Simulation summary

Calculations on scission of Si2H6* into SiH3SiH2* and H* on the (011) face of IrSi terminated by Si (axes b < a < c) with harmonic transition-state theory on RPBE//rev-vdW-DF2 (remark: an adsorbate has partly split; it probably has a faster way to split) yield a base-10 logarithm of the per-site reverse rate constant in s⁻¹ at 300 °C and unit coverages of -4.7.

With harmonic transition-state theory on optB88-vdW//rev-vdW-DF2, we obtain for the rearrangement of adsorbed Ta(NH)I3 to adsorbed Ta(HI)NI2 on the N-terminated (10-11) surface of ε-TaN (remark: the same calculation in rev-vdW-DF2 missed its lab check on barriers; only an estimate, as no saddle converged; a reactant or product has no intact minimum) a base-10 logarithm of the reverse reaction rate constant in s⁻¹ at 300 °C of 12.0.

Calculations on the reaction Al(hfac)I* → AlI* + hfac* on Al-terminated θ-CuAl2(001) (hfac: hexafluoroacetylacetonate) with harmonic transition-state theory on optB88-vdW//rev-vdW-DF2 (remark: the same calculation in rev-vdW-DF2 missed its lab check on barriers; the surface itself rearranges; the saddle has no imaginary mode on a rigid slab) yield a base-10 logarithm of the per-site reverse rate constant in s⁻¹ at 300 °C and unit coverages of 7.8.

Calculations on the reaction Al(CH3)I2* → Al(CH3)I* + I* on Cu(111) with harmonic transition-state theory on r2SCAN+rVV10//rev-vdW-DF2 (remark: the same calculation in rev-vdW-DF2 missed its lab check on barriers; a bond is so stretched that an adsorbate may be little more than its pieces) yield a base-10 logarithm of the per-site reverse rate constant in s⁻¹ at 300 °C and unit coverages of 11.5.

Calculations on Si2H6(a) + F(a) → SiH3SiH2(a) + HF(a) on Mo5Si3(110) (Si-terminated) with harmonic transition-state theory on RPBE//rev-vdW-DF2 (remark: an earlier saddle may be higher; a reactant or product has no intact minimum) yield a base-10 logarithm of the per-site reverse rate constant in s⁻¹ at 300 °C and unit coverages of 5.0.

With harmonic transition-state theory on RPBE//rev-vdW-DF2, we obtain for SiH4* → SiH3* + H* on Rh(111) already carrying 7.0 × 10¹⁴ Cl adatoms/cm² (simulation cell of 1.01 nm² in the surface plane) (remark: an adsorbed state may be short-lived) a base-10 logarithm of the per-site reverse rate constant in s⁻¹ at 300 °C and unit coverages of 13.1.

With harmonic transition-state theory on RPBE//rev-vdW-DF2, we obtain for TiHBr3(a) + H(a) → TiBr3(a) + H2(a) on Al3Ti(110) (Al-terminated) (remark: the program warned about an electronic state; the saddle is only one stage's, and another may be higher; DFT didn't follow the whole path) a base-10 logarithm of the per-site reverse rate constant in s⁻¹ at 300 °C and unit coverages of 5.3.

Calculations on *SiH2I → *SiH2 + *I over Mo(111) with harmonic transition-state theory on r2SCAN+rVV10//rev-vdW-DF2 (remark: the same calculation in rev-vdW-DF2 missed its lab check on barriers; no saddle, as the path falls straight to the products; a reactant or product has no intact minimum) yield a base-10 logarithm of the per-site reverse rate constant in s⁻¹ at 300 °C and unit coverages of -0.8.

With harmonic transition-state theory on optB88-vdW//rev-vdW-DF2, we obtain for the dissociation of adsorbed CHCHCCHCHC into adsorbed CCHCHCCHC and adsorbed H on the Si-terminated (021) surface of C49-TiSi2 (indexed with a < c < b) (remark: the same calculation in rev-vdW-DF2 missed its lab check on barriers) a base-10 logarithm of the per-site reverse rate constant in s⁻¹ at 300 °C and unit coverages of 9.2.

Calculations on splitting of chemisorbed SiCl2I2 into adsorbed SiCl2I and an iodine adatom on Si-terminated MoSi2(112) with the tetragonal structure with harmonic transition-state theory on optB88-vdW//rev-vdW-DF2 (remark: the same calculation in rev-vdW-DF2 missed its lab check on barriers) yield a base-10 logarithm of the per-site reverse rate constant in s⁻¹ at 300 °C and unit coverages of 1.0 and a log10 of the reactive sticking coefficient at 300 °C of 0.0.

With harmonic transition-state theory on RPBE//rev-vdW-DF2, we obtain for the TiF4* → TiF3* + F* step on the Al-terminated γ-TiAl(110) slab (remark: may include the slab's own magnetism) a base-10 logarithm of the per-site reverse rate constant in s⁻¹ at 300 °C and unit coverages of 11.1.

With harmonic transition-state theory on r2SCAN+rVV10//rev-vdW-DF2, we obtain for the bond-breaking step that turns adsorbed SiHI2 into adsorbed SiI2 plus hydrogen adatom on Co/Si-terminated CoSi2(110) (remark: the same calculation in rev-vdW-DF2 missed its lab check on barriers; an adsorbate has partly split) a base-10 logarithm of the per-site reverse rate constant in s⁻¹ at 300 °C and unit coverages of 10.4.